Computed values

formula & symmetry & method & remark & magnetization M [μB/atom] \\
\hline
monoclinic Ir₂AsO₅ & C2/m & r²SCAN+rVV10 & the magnetic order is undecided & 0.12 \\
Ba2Cu2Se3 & Pbam & HSE & - & 0.00 \\
Sc2SnSe5 & C2/m & r²SCAN+rVV10 & - & 0.00 \\
orthorhombic ZrTi₂O₂ & Cmmm & r²SCAN & - & 0.00 \\
monoclinic MgScGaO₄ & P2/c & r²SCAN+U & - & 0.00 \\
cubic Fr₂CsSb & Fm-3m & r²SCAN+rVV10 & - & 0.00 \\
Ag11Mg11Fe3AlO3F39 & R3 & r²SCAN & - & 0.00 \\
rhombohedral ScAs₃Se₆ & R-3m & r²SCAN+rVV10 & - & 0.00 \\
orthorhombic Zn₂AlO₂(AsO₄) & Cmcm & r²SCAN+rVV10 & - & 0.00 \\
tetragonal Mn₂Pt & I4₁/amd & r²SCAN & - & 0.00 \\
Y3Sc(OH)12 & Pm & r²SCAN+rVV10 & - & 0.00 \\
monoclinic YTi₇O₁₂ & C2/c & r²SCAN+U & the magnetic order is undecided & 0.35 \\